Formula & Space group & Theory & Net moment [μB/atom] \\
\hline
stannite Cu$_2$SiTe$_4$Zn & #121 & HSE06 hybrid DFT & 0.0 \\